First-principles data

SnIn2ZnP4 (#121), at 300 K by DFT-r2SCAN → upper cut-off frequency enclosing 50% of the integrated spectral thermal conductivity κ(ω) 51 cm⁻¹, upper cut-off frequency enclosing 90% of the integrated spectral thermal conductivity κ(ω) 98 cm⁻¹
PtMnAsO6 (#15), at 600 K by r²SCAN+U → upper cut-off frequency enclosing 50% of the integrated spectral thermal conductivity κ(ω) 80 cm⁻¹, upper cut-off frequency enclosing 90% of the integrated spectral thermal conductivity κ(ω) 189 cm⁻¹
WDyO4Cl (#12), at 300 K by DFT-r2SCAN → upper cut-off frequency enclosing 50% of the integrated spectral thermal conductivity κ(ω) 41 cm⁻¹, upper cut-off frequency enclosing 90% of the integrated spectral thermal conductivity κ(ω) 210 cm⁻¹
Ni2ZnAgF8 (#12), at 600 K by r²SCAN+U → upper cut-off frequency enclosing 50% of the integrated spectral thermal conductivity κ(ω) 73 cm⁻¹, upper cut-off frequency enclosing 90% of the integrated spectral thermal conductivity κ(ω) 211 cm⁻¹
ZnMgLa2S5 (#36), at 300 K by DFT-r2SCAN → upper cut-off frequency enclosing 50% of the integrated spectral thermal conductivity κ(ω) 47 cm⁻¹, upper cut-off frequency enclosing 90% of the integrated spectral thermal conductivity κ(ω) 122 cm⁻¹
TaN (#109), at 600 K by DFT-r2SCAN → upper cut-off frequency enclosing 50% of the integrated spectral thermal conductivity κ(ω) 163 cm⁻¹, upper cut-off frequency enclosing 90% of the integrated spectral thermal conductivity κ(ω) 212 cm⁻¹
HfTiO4 (P1), at 600 K by DFT-r2SCAN → upper cut-off frequency enclosing 50% of the integrated spectral thermal conductivity κ(ω) 52 cm⁻¹, upper cut-off frequency enclosing 90% of the integrated spectral thermal conductivity κ(ω) 263 cm⁻¹
Sn2CaN2 (#166), at 600 K by r²SCAN+rVV10 → upper cut-off frequency enclosing 50% of the integrated spectral thermal conductivity κ(ω) 71 cm⁻¹, upper cut-off frequency enclosing 90% of the integrated spectral thermal conductivity κ(ω) 216 cm⁻¹
Mn9Zn3O16 (#115), at 300 K by r²SCAN+U → upper cut-off frequency enclosing 50% of the integrated spectral thermal conductivity κ(ω) 72 cm⁻¹, upper cut-off frequency enclosing 90% of the integrated spectral thermal conductivity κ(ω) 230 cm⁻¹
Ca2SrS3 (#164), at 600 K by DFT-r2SCAN → upper cut-off frequency enclosing 50% of the integrated spectral thermal conductivity κ(ω) 86 cm⁻¹, upper cut-off frequency enclosing 90% of the integrated spectral thermal conductivity κ(ω) 175 cm⁻¹
Mn3Cs2Se4 (#72), at 300 K by r²SCAN+rVV10 → upper cut-off frequency enclosing 50% of the integrated spectral thermal conductivity κ(ω) 37 cm⁻¹, upper cut-off frequency enclosing 90% of the integrated spectral thermal conductivity κ(ω) 99 cm⁻¹
zircon-type CeSiO4, at 600 K by DFT-r2SCAN → upper cut-off frequency enclosing 50% of the integrated spectral thermal conductivity κ(ω) 77 cm⁻¹, upper cut-off frequency enclosing 90% of the integrated spectral thermal conductivity κ(ω) 277 cm⁻¹
LiAlSe2 (Pna21), at 600 K by DFT-r2SCAN → upper cut-off frequency enclosing 50% of the integrated spectral thermal conductivity κ(ω) 37 cm⁻¹, upper cut-off frequency enclosing 90% of the integrated spectral thermal conductivity κ(ω) 98 cm⁻¹
face-centered cubic Pt, at 600 K by DFT-r2SCAN → upper cut-off frequency enclosing 50% of the integrated spectral thermal conductivity κ(ω) 89 cm⁻¹, upper cut-off frequency enclosing 90% of the integrated spectral thermal conductivity κ(ω) 139 cm⁻¹
KAs4O6Br (P6/mmm), at 300 K by r²SCAN+rVV10 → upper cut-off frequency enclosing 50% of the integrated spectral thermal conductivity κ(ω) 94 cm⁻¹, upper cut-off frequency enclosing 90% of the integrated spectral thermal conductivity κ(ω) 232 cm⁻¹
MoWTe2Se2 (#156), at 600 K by r²SCAN+rVV10 → upper cut-off frequency enclosing 50% of the integrated spectral thermal conductivity κ(ω) 55 cm⁻¹, upper cut-off frequency enclosing 90% of the integrated spectral thermal conductivity κ(ω) 102 cm⁻¹